Simulation summary

Calculations on rhombohedral Cu2ScAlO4 (R-3m, no. 166) (superlattice with a 1 + 1 repeat) with PET-MAD-S 1.6 (machine-learned potential) yield a bulk modulus of 163 GPa.
With vdW-DF2, we obtain for tetragonal TiZn2Ga (P4/mmm, no. 123) a bulk modulus of 78 GPa.
Calculations on Ti2PdAl8 (P4/mmm) with SevenNet-0 (machine-learned potential) yield a bulk modulus of 102 GPa.
Calculations on tetragonal BaSr2SnN (P4/mmm, no. 123) with GGA-PBEsol yield a bulk modulus of 41 GPa.